compound, space group, system, functional, remark, substitutional energy [eV]
W, Pm-3n, "Pt substituting for W (12-fold site), 1 in 32", r2SCAN, -, -0.47
hexagonal magnesium boronitride, -, "Mn atom occupying a Mg lattice site (3-fold site), 1/24 substitution", MACE-MPA-0 (machine-learned potential), -, 1.65
CuPS, Pnma, "C substituting for P, 1 in 8", LDA, doubtful: it includes the strain energy of another functional's geometry, 2.31
rhombohedral TaBiBa₂O₆, R3̄, "Zr atom occupying a Bi lattice site, 1/4 substitution", r²SCAN+rVV10, -, -5.23
trigonal NbZr₄HfN₆, P3m1, "P atom occupying a N lattice site (site 6 of 6), 1/18 substitution", TM, doubtful: it includes the strain energy of another functional's geometry, 2.53
orthorhombic AgIrMo₅Ti, Pmm2, "Au atom occupying an Ag lattice site, 1/4 substitution", vdW-DF-cx, doubtful: it includes the strain energy of another functional's geometry, -0.94
CoTl2GeO6, R3, "In substituting for Ge, 1 in 4", N12, doubtful: it includes the strain energy of another functional's geometry, 1.10
LaNiO3, R-3c, "Hf substituting for La, 1 in 8", SOGGA, doubtful: it includes the strain energy of another functional's geometry, 0.49
δ-strontium metasilicate, -, "H atom occupying an O lattice site (site 7 of 9), 1/18 substitution", PBEsol, -, 6.72
L10 CuAu, -, "In atom occupying a Cu lattice site, 1/16 substitution", PET-OMAD-S (machine-learned potential), doubtful: it relaxed to a cell whose proportions differ from the given one's by over 8%, 0.03
trigonal Mo₅Nb₄, P3̄m1, "W atom occupying a Nb lattice site (next to 8 Mo and 6 Nb), 1/16 substitution", r²SCAN+SOC, doubtful: it includes the strain energy of another functional's geometry, 0.21
cubic AlY₃N, Pm3̄m, "Ge atom occupying an Al lattice site, 1/7 substitution", r²SCAN+rVV10, -, -0.46